DFT results

NaGaGeSe₄ (I-4, tetragonal) by HSE06 -> calculated band gap 2.91 eV